Simulation summary

conversion of adsorbed CHCCHCHCHCHO and adsorbed oxygen into adsorbed CHCCHCCHCHO and adsorbed OH on Ru(0001)
functional: harmonic transition-state theory on RPBE//rev-vdW-DF2
log₁₀(k1/s⁻¹), forward step, per site with θ = 1 for each adsorbed reactant, T = 200 °C: -2.1
log₁₀(k1/s⁻¹), forward step, per site with θ = 1 for each adsorbed reactant, T = 300 °C: 0.6
log₁₀(k1/s⁻¹), forward step, per site with θ = 1 for each adsorbed reactant, T = 400 °C: 2.5
log10 of the reverse rate constant in s⁻¹ at 300 °C, per site at unit coverages: 3.5